Calculated properties

ordered SnS1.25Te0.75 (Pm, No. 6)
functional: HSE06+D3(BJ)
average DOS within approximately ±0.4 eV of the Fermi level: 0.084 states/eV per atom

Ti5Ru2C3 (R-3m, No. 166)
functional: SCAN+rVV10
average DOS within approximately ±0.4 eV of the Fermi level: 0.524 states/eV per atom

cubic dititanium carbide
functional: r2SCAN+D3(BJ)-ATM
average DOS within approximately ±0.4 eV of the Fermi level: 0.497 states/eV per atom

Ru4Ir (P-6m2, No. 187), Co on the Ru site (Co_Ru) (site 4 of 5), x_Co = 4.17%
functional: r²SCAN
average DOS within approximately ±0.4 eV of the Fermi level: 0.836 states/eV per atom

GdNi4Si (Cmmm, No. 65)
functional: PBEsol
average DOS within approximately ±0.4 eV of the Fermi level: 0.624 states/eV per atom
spin polarisation in the vicinity of the Fermi level: 2.25 %
polycrystalline shear modulus in the Voigt-Reuss-Hill approximation: 76.59 GPa
aggregate Young's modulus Y (VRH): 199.6 GPa
highest spin magnetic moment among all atomic sites: 6.953 μ_B
Poisson's ratio (Voigt–Reuss–Hill average): 0.303

Zr2Ir3In2 (R-3m), neutral Ir vacancy (11-fold site), 28-atom cell
functional: PBEsol
average DOS within approximately ±0.4 eV of the Fermi level: 0.404 states/eV per atom

AgCu15Al4 (P4/mmm, No. 123), Cd on the Al site (Cd_Al) (site 1 of 2), x_Cd = 25%
functional: HSE06
average DOS within approximately ±0.4 eV of the Fermi level: 0.258 states/eV per atom

AgIn (P6/mmm, No. 191), neutral In antisite on the Ag site (In_Ag), 36-atom simulation cell
functional: HSE06
average DOS within approximately ±0.4 eV of the Fermi level: 0.290 states/eV per atom

BaSr4Zn (P4/mmm, No. 123), In on the Zn site (In_Zn), 1-in-4 replacement
functional: HSE06
average DOS within approximately ±0.4 eV of the Fermi level: 1.005 states/eV per atom

CaRh4P3 (P4/mmm, No. 123), neutral P monovacancy (V_P) (8-fold site), 32-atom simulation cell
functional: HSE06
average DOS within approximately ±0.4 eV of the Fermi level: 0.258 states/eV per atom

TaNb2WS8 (Imm2), neutral W-on-Nb antisite, 24-atom cell
functional: HSE06+D3(BJ)
remark: doubtful: the cells may differ in a second way, such as a distortion that only some of them made, so their differences needn't come from the stated change
average DOS within approximately ±0.4 eV of the Fermi level: 0.337 states/eV per atom

V5W11 (P4/mmm), neutral W vacancy (site 3 of 4), 32-atom cell
functional: HSE06
average DOS within approximately ±0.4 eV of the Fermi level: 0.518 states/eV per atom